Simulation summary

compound; space group; method; remark; result
BiInTe; Pnma, no. 62; r2SCAN + spin-orbit coupling; The undoped crystal's own electrons and holes change the coefficient by 10 μV/K or more up to 10¹⁹ per cm³ at 600 K and up to 10²⁰ at 900 K, and the second set's often at heavier doping and lower temperature too. Those values, of which some even have their sign reversed, hang on the gap, and on giving electrons and holes the same relaxation time. r2SCAN usually makes a gap too narrow. HSE06 gives these bands a gap of 0.37 eV; "undoped conductivity over relaxation time (a, 300 K) 0.019 ×10¹⁸ per Ω m s; undoped conductivity over relaxation time (a, 600 K) 0.71 ×10¹⁸ per Ω m s; undoped conductivity over relaxation time (a, 900 K) 2.7 ×10¹⁸ per Ω m s; undoped conductivity over relaxation time (b, 300 K) 0.0093 ×10¹⁸ per Ω m s; undoped conductivity over relaxation time (b, 600 K) 0.46 ×10¹⁸ per Ω m s; undoped conductivity over relaxation time (b, 900 K) 2.3 ×10¹⁸ per Ω m s"
Bi4As2S3; P-3m1; r2SCAN + spin-orbit coupling; The undoped crystal's own electrons and holes change the coefficient by 10 μV/K or more up to 10¹⁹ per cm³ at 300 K, up to 10²⁰ at 600 K and up to 10²⁰ at 900 K, and the second set's often at heavier doping and lower temperature too. Those values hang on the gap, and on giving electrons and holes the same relaxation time. r2SCAN usually makes a gap too narrow. HSE06 gives these bands a gap of 0.10 eV; "undoped conductivity over relaxation time (300 K) 1.0 ×10¹⁸ per Ω m s; undoped conductivity over relaxation time (600 K) 3.4 ×10¹⁸ per Ω m s; undoped conductivity over relaxation time (900 K) 6.2 ×10¹⁸ per Ω m s"
LaY2N3; C2/m, no. 12; r2SCAN + spin-orbit coupling; The undoped crystal's own electrons and holes change the coefficient by 10 μV/K or more up to 10¹⁸ per cm³ at 600 K and up to 10¹⁹ at 900 K, and the second set's often at heavier doping and lower temperature too. Those values, of which some even have their sign reversed, hang on the gap, and on giving electrons and holes the same relaxation time. r2SCAN usually makes a gap too narrow. HSE06 gives these bands a gap of 1.04 eV; "undoped conductivity over relaxation time (third, 300 K) 3.5e-05 ×10¹⁸ per Ω m s; undoped conductivity over relaxation time (third, 600 K) 0.043 ×10¹⁸ per Ω m s; undoped conductivity over relaxation time (third, 900 K) 0.58 ×10¹⁸ per Ω m s"
ordered Mg0.5Cd0.5Te; P3m1, no. 156; r2SCAN + spin-orbit coupling; -; undoped conductivity over relaxation time (900 K) 0.00015 ×10¹⁸ per Ω m s